DFT results

crystal & system & theory & remark & surface binding energy of the solute relative to a substitutional site in bulk Rh, negative for binding, at the most stable site on either fracture surface [eV] \\
\hline
Co at the Σ3 symmetric tilt boundary with (112) boundary plane and [1-10] tilt axis in fcc Rh & one impurity atom per 0.71 nm² & r²SCAN & not checked against measurements & -0.29 \\